Simulation summary

According to vdW-DF-cx, a two-dimensional (2D) nanosheet of AgF₆Si (P-1) (number of layers: 2) has an average DOS within approximately ±0.2 eV of the Fermi level of 0.687 states/eV per atom.

According to optB86b-vdW, B2 RuSc has an average DOS within approximately ±0.2 eV of the Fermi level of 0.949 states/eV per atom and a mean Fermi speed of 5.047 10⁵ m/s.